a vacuum-separated HfO₂ (101) slab containing 6 cation planes and constructed from the tetragonal structure (space group P42/nmc) (indexed on a 3.6 × 3.6 × 5.2 Å cell, with 2 H2O taken up on each face, doped with 2 Y for Hf and 1 O vacancy per 45 Å² cell, dopants in the outermost cation layer at the face with the lower vacuum level before doping) was studied in one-shot HSE06 on r²SCAN+rVV10 orbitals and geometries (remark: the same calculation in r2SCAN+rVV10 missed its lab check; includes the doped film's leaving its phase; the doped film is only metastable with the dopants in the middle), where its Y segregation energy relative to the slab centre (negative if favourable) equals -0.397 eV per Y.